Calculated properties

We ran MACE-MPA-0 (machine-learned potential) on Tl3VSe2S2 (Fmm2) and found that its alloy formation enthalpy from the I-43m parent compounds Tl₃VSe₄ and Tl₃VS₄ is -3.377 meV/atom.